Calculated properties

formula & space group & system & functional & remark & result & expt. \\
\hline
W7Zr & P4/mmm, No. 123 & spin-orbit: if heavy & the Boltzmann equation for a metal (on r2SCAN's electron-phonon coupling, with PBEsol's spin-orbit correction) & - & r2SCAN electron-phonon resistivity at 300 K, SOC-corrected where applicable 7.49 μΩ-cm; phonon contribution to the resistivity at T = 300 K along the best-conducting axis 7.42 μΩ-cm; ρ_max/ρ_min over crystal directions 1.03; electron MFP at 300 K (r²SCAN, incl. SOC correction if any) 18.2 nm; r2SCAN Drude scattering time τ of electrons at 300 K, including any SOC correction 19.6 fs; ρ(300 K) for 8 nm × 8 nm wire (r2SCAN, SOC-corrected where applicable) 22.1 μΩ-cm & - \\
Be2Pt & Fddd, No. 70 & - & the bands' velocities (r2SCAN, with PBEsol's spin-orbit correction) & - & ωp (r2SCAN + SOC correction, if any) 3.37 eV & - \\
Zn2CaAs2 & P-3m1, No. 164 & (10-11) facet & DFT (r2SCAN) & - & VBM depth below vacuum 4.01 eV & - \\
CrSrO4 & P21/c, No. 14 & - & DFT (r2SCAN) & - & D_calc 3.94 g/cm^3; E_hull (compound itself excluded from the hull) -164 meV per atom; cohesion energy 5.33 eV/atom & density = 3.895 g/cm³ (monoclinic, 288 K) \\
Al2Cd3Ge3O12 garnet & - & - & DFT (r2SCAN) & - & volume 11.1 A^3/atom & - \\
MnAs2S4 & C2/m, No. 12 & - & r2SCAN+rVV10 & - & Λ at κ_cum/κL = 0.5 (r2SCAN phonon BTE, 300 K) 14.8 nm; four-phonon scattering rate of heat-carrying phonons normalized to their total rate at 300 K (Boltzmann equation, r2SCAN functional) 7.0 % & - \\
Mn2PbO6 & P-31m, No. 162 & temperature: 300 & Boltzmann equation in PET-OMat, on a structure that the potential relaxed and DFT didn't & without scattering by spins & average phonon thermal conductivity at 300 K from Boltzmann transport with an ML potential 13.05 W m⁻¹ K⁻¹; phonon thermal conductivity in the direction of highest conductivity at 300 K from Boltzmann transport calculations with an ML potential 13.46 W m⁻¹ K⁻¹; lowest principal lattice thermal conductivity (LTC) at 300 K from a phonon BTE calculation with a machine learning potential (MLP) 12.21 W m⁻¹ K⁻¹; MLIP-based Boltzmann-transport lattice thermal conductivity anisotropy (highest/lowest direction) at 300 K 1.10; average isotopically pure lattice thermal conductivity at 300 K (BTE, machine-learning potential) 13.09 W m⁻¹ K⁻¹; κph(300 K) along a from Boltzmann transport with a machine-learned force field 13.46 W m⁻¹ K⁻¹ & - \\
SnZr3O8 & P-43m, No. 215 & - & DFT (r2SCAN) & - & lattice contribution to the thermal conductivity along a at 300 K (Boltzmann transport, r2SCAN functional) 4.09 W m⁻¹ K⁻¹; phonon thermal conductivity along b at 300 K from r²SCAN Boltzmann transport calculations 4.09 W m⁻¹ K⁻¹; c-axis lattice thermal conductivity at 300 K from the Boltzmann transport equation with r2SCAN 4.09 W m⁻¹ K⁻¹; Λ at κ_cum/κL = 0.5 (r2SCAN phonon BTE, 300 K) 5.1 nm; isotopically pure average lattice thermal conductivity at 300 K (r2SCAN, BTE) 4.11 W m⁻¹ K⁻¹; four-phonon scattering rate of heat-carrying phonons normalized to their total rate at 300 K (Boltzmann equation, r2SCAN functional) 12.9 % & - \\
AlLa3O6 & Cmc21, No. 36 & - & hybrid DFT (HSE06) & - & computed minimum direct energy gap 5.89 eV; D_calc 5.79 g/cm^3; E_hull (compound itself excluded from the hull) 20 meV per atom & - \\
PtBiTe & Pmn21, No. 31 & - & r2SCAN with spin-orbit coupling & - & mean spin-splitting energy ⟨ΔE⟩ at EF (r²SCAN) 89 meV & - \\
SnMg3SrN4 & Cm, No. 8 & - & DFT (r2SCAN) & - & volume 14.1 A^3/atom & - \\
CuMgAuSiTe4 & I-4 & - & r2SCAN's bands fitted to HSE06's (with spin-orbit coupling) & - & HSE06 band gap of the underlying bands, including spin–orbit coupling 1.24 eV & - \\
Sb2OS2 & P4/nmm, No. 129 & - & HSE06+D3 & - & formation energy -0.58 eV/atom & - \\
Hg6Th & R-3, No. 148 & (10-11) facet & DFT (r2SCAN) & perhaps lowered by a distortion & specific surface energy 0.50 J/m^2 & - \\
ordered HgTe0.8Se0.2 & R3m, No. 160 & - & HSE06+D3 & - & volume 32.4 A^3/atom & - \\
Mg5SeS4 & C2/m & - & DD-r2SCANH with spin-orbit coupling & - & minimum direct energy gap less the fundamental gap with the dielectric-dependent hybrid DD-r²SCANH 0.15 eV & - \\
CaC2O2N2 & Cc, No. 9 & - & r2SCAN+rVV10 & - & computed minimum direct energy gap 4.22 eV & - \\
BeLi4Cl6 & Cc, No. 9 & - & hybrid DFT (HSE06) & - & computed band gap 7.37 eV & - \\
Tl2TeS3 & Pnma & - & DFT (r2SCAN) & - & bulk modulus K 17 GPa & - \\
Ni2CaLiGe2 & Pmn21, No. 31 & - & DFT (r2SCAN) & - & net magnetic moment μ 0.00 μB per atom & - \\
CuCdAsO5H & Pnma, No. 62 & - & Meep, on r2SCAN+U with the gap of HSE06 & - & extinction ratio of the wire grid at 248 nm 5.6 dB; WGP transmission T (λ = 248 nm) 79 % & - \\
Li2Ni3F8 & P4332 & - & DFT (r2SCAN) & - & D_calc 3.91 g/cm^3; E_hull (compound itself excluded from the hull) 39 meV per atom; cohesion energy 4.36 eV/atom & - \\
Ti2Ni3Li5O10 & P-1, No. 2 & - & Meep, on r2SCAN+U with the gap of HSE06 & - & extinction ratio of the wire grid at 248 nm 10.4 dB; WGP transmission T (λ = 248 nm) 69 % & - \\
InZr2C MAX phase & - & - & Meep, on r2SCAN & - & extinction ratio of the wire grid at 365 nm 24.9 dB; WGP transmission T (λ = 365 nm) 65 % & - \\